Relaxed structures from a DFT study of Li on Zn's site at the intrinsic stacking fault on (111) in ZnS (F-43m)

They can include metastable forms and reference structures, such as a clean host or a free molecule. Learned potentials proposed many of the starting structures, and made any amorphous part.

A guest at one site (LiS96Zn95, charge -1), relaxed in r2SCAN:
192
Lattice="11.4345 -6.6017 0 0 13.2034 0 0 0 24.9151" pbc="T T T"
S 5.72 -3.302 2.324
S 9.534 -3.299 2.322
S 3.81 -0.004 2.322
S 7.623 0.001 2.328
S 1.9 3.302 2.322
S 5.714 3.3 2.325
S 9.525 3.306 2.322
S 0 6.606 2.324
S 3.811 6.603 2.328
S 7.625 6.598 2.322
S 1.909 9.908 2.322
S 0 0.001 2.36
Zn 7.633 -4.406 3.084
Zn 1.875 -1.082 3.094
Zn 5.71 -1.098 3.088
Zn 9.531 -1.106 3.088
Zn 0 2.166 3.094
Zn 3.801 2.195 3.084
Zn 7.628 2.207 3.089
Zn 1.904 5.495 3.088
Zn 5.724 5.504 3.088
Zn 9.559 5.52 3.094
Zn 0 8.815 3.084
Zn 3.807 8.808 3.088
S 7.626 -4.402 5.433
S 1.914 -1.105 5.449
S 5.719 -1.102 5.435
S 9.53 -1.096 5.435
S 0 2.211 5.449
S 3.809 2.2 5.433
S 7.62 2.201 5.435
S 1.905 5.505 5.435
S 5.715 5.5 5.435
S 9.52 5.497 5.449
S 0 8.806 5.433
S 3.815 8.802 5.435
Zn 9.534 -5.504 6.204
Zn 3.815 -2.202 6.21
Zn 7.626 -2.202 6.202
Zn 1.901 1.098 6.204
Zn 5.714 1.1 6.202
Zn 9.529 1.105 6.202
Zn 0 4.405 6.21
Zn 3.808 4.4 6.202
Zn 7.62 4.4 6.21
Zn 1.905 7.707 6.202
Zn 5.721 7.701 6.202
Zn 0 11.01 6.204
S 9.528 -5.5 8.549
S 7.624 -2.2 8.545
S 1.906 1.101 8.549
S 5.716 1.1 8.545
S 9.528 1.102 8.545
S 3.81 4.402 8.545
S 1.906 7.704 8.545
S 5.718 7.702 8.545
S 0 11.003 8.549
S 3.815 -2.202 8.552
S 0 4.406 8.552
S 7.619 4.4 8.552
Zn 5.72 -3.302 9.327
Zn 9.529 -3.3 9.326
Zn 0 0.001 9.326
Zn 3.811 0 9.326
Zn 7.623 0.001 9.323
Zn 1.905 3.302 9.326
Zn 5.714 3.3 9.327
Zn 9.528 3.302 9.326
Zn 0 6.606 9.327
Zn 3.811 6.602 9.323
Zn 7.623 6.602 9.326
Zn 1.906 9.904 9.326
S 5.718 -3.301 11.668
S 9.528 -3.3 11.667
S 0 0.001 11.668
S 3.812 0.001 11.667
S 7.623 0.001 11.666
S 1.906 3.302 11.667
S 5.716 3.301 11.668
S 9.529 3.301 11.667
S 0 6.604 11.668
S 3.811 6.602 11.666
S 7.622 6.603 11.667
S 1.906 9.903 11.667
Zn 9.529 -5.501 12.452
Zn 3.812 -2.2 12.451
Zn 7.623 -2.199 12.453
Zn 1.906 1.101 12.452
Zn 5.717 1.1 12.453
Zn 9.528 1.101 12.453
Zn 0 4.402 12.451
Zn 3.811 4.403 12.453
Zn 7.623 4.402 12.451
Zn 1.906 7.703 12.453
Zn 5.717 7.702 12.453
Zn 0 11.004 12.452
S 9.529 -5.501 14.788
S 3.81 -2.199 14.786
S 7.623 -2.199 14.789
S 1.906 1.101 14.788
S 5.718 1.101 14.789
S 9.528 1.1 14.789
S 0 4.401 14.786
S 3.812 4.402 14.789
S 7.624 4.402 14.786
S 1.906 7.702 14.789
S 5.717 7.703 14.789
S 0 11.004 14.788
Zn 5.715 -3.299 15.573
Zn 9.529 -3.3 15.574
Zn 0 0.001 15.576
Zn 3.811 0.001 15.574
Zn 7.623 0.001 15.577
Zn 1.905 3.301 15.574
Zn 5.719 3.303 15.573
Zn 9.529 3.302 15.574
Zn 0 6.6 15.573
Zn 3.811 6.602 15.577
Zn 7.623 6.602 15.574
Zn 1.906 9.904 15.574
S 5.713 -3.297 17.899
S 9.529 -3.301 17.9
S 0 0.001 17.9
S 3.81 0.001 17.9
S 7.623 0.001 17.905
S 1.905 3.3 17.9
S 5.722 3.304 17.899
S 9.53 3.302 17.9
S 0 6.597 17.899
S 3.811 6.602 17.905
S 7.624 6.603 17.9
S 1.905 9.904 17.9
Zn 7.619 -4.398 18.685
Zn 1.904 -1.099 18.698
Zn 5.714 -1.098 18.692
Zn 9.529 -1.103 18.692
Zn 0 2.199 18.698
Zn 3.815 2.203 18.685
Zn 7.626 2.203 18.692
Zn 1.906 5.499 18.692
Zn 5.72 5.504 18.692
Zn 9.53 5.503 18.698
Zn 0 8.799 18.685
Zn 3.809 8.805 18.692
S 7.615 -4.396 21.003
S 1.9 -1.097 21.015
S 5.713 -1.097 21.017
S 9.528 -1.105 21.017
S 0 2.195 21.015
S 3.819 2.206 21.003
S 7.628 2.204 21.017
S 1.906 5.497 21.017
S 5.722 5.505 21.017
S 9.534 5.505 21.015
S 0 8.794 21.003
S 3.807 8.805 21.017
Zn 9.519 -5.495 21.832
Zn 3.799 -2.193 21.808
Zn 7.618 -2.203 21.802
Zn 1.915 1.106 21.832
Zn 5.717 1.107 21.802
Zn 9.534 1.098 21.802
Zn 0 4.388 21.807
Zn 3.817 4.399 21.802
Zn 7.635 4.409 21.808
Zn 1.9 7.7 21.802
Zn 5.717 7.709 21.802
Zn 0 10.992 21.832
S 9.507 -5.488 24.118
S 3.806 -2.197 24.134
S 7.615 -2.192 24.13
S 1.928 1.114 24.118
S 5.728 1.104 24.13
S 9.526 1.09 24.13
S 0 4.396 24.134
S 3.819 4.41 24.13
S 7.628 4.405 24.134
S 1.908 7.692 24.13
S 5.706 7.706 24.13
S 0 10.978 24.118
Zn 5.71 -3.296 24.897
Zn 9.519 -3.333 24.886
Li 0 0.001 24.908
Zn 3.788 0.026 24.885
Zn 7.623 0.001 24.903
Zn 1.915 3.269 24.885
Zn 5.725 3.306 24.897
Zn 9.562 3.309 24.886
Zn 0 6.594 24.897
Zn 3.811 6.603 24.903
Zn 7.646 6.627 24.885
Zn 1.872 9.911 24.886
